Calculated properties

1L-BN on polar 1L-CuInP2Se6, √7×√7 on 1×1 cells, rotated by 19°, the polar layer strained to fit, as the polar layer's dipole switches from away from BN to toward it by HSE06 on r2SCAN+rVV10 geometries (remark: not checked against measurements) => change in the valence band discontinuity ΔEv (BN minus polar layer) -0.360 eV, ΔCBO (BN CBM − polar-layer CBM) -0.457 eV, change in the atom-averaged electrostatic potential difference V(BN) − V(polar layer) 0.392 V
1L-BN on polar 1L-CuBiP2Se6, √7×√7 on 1×1 cells, rotated by 19°, the polar layer strained to fit, as the polar layer's dipole switches from away from BN to toward it by HSE06 on r2SCAN+rVV10 geometries (remark: not checked against measurements) => change in the valence band discontinuity ΔEv (BN minus polar layer) -0.280 eV, ΔCBO (BN CBM − polar-layer CBM) -0.384 eV, change in the atom-averaged electrostatic potential difference V(BN) − V(polar layer) 0.294 V
1L-WS2 on polar 1L-CuInP2S6, 2×2 on 1×1 cells, the polar layer strained to fit, as the polar layer's dipole switches from away from WS2 to toward it by rev-vdW-DF2 with spin-orbit coupling (remark: not checked against measurements) => change in the valence band discontinuity ΔEv (WS2 minus polar layer) -0.366 eV, change in the atom-averaged electrostatic potential difference V(WS2) − V(polar layer) 0.395 V